Calculated properties

Calculations on FeNi (#129) with LDA yield a computed band gap of 0.00 eV.
With LDA, we obtain for a neutral Ga vacancy in GaAlNAs (P3m1) (36-atom cell) a density of states within about 0.4 eV of the Fermi level of 0.181 states/eV per atom.
Calculations on Si5C7 (#8) with r²SCAN yield a mean distance from Si to its 3 nearest neighbours of 2.008 Å.
With r2SCAN+SOC, we obtain for the (11-20) surface of TiHfCN (R3m) (7.8 Å film) (remark: doubtful: it includes the strain energy of another functional's geometry) a surface energy of 3.31 J/m².